compound & symmetry & case & functional & calculated bandgap [eV] \\
\hline
In$_3$Al$_3$Sb$_2$As$_4$ & P3m1 & (11$\bar{2}$0) biaxial strain, ε = -1% & r2SCAN meta-GGA & 0.57 \\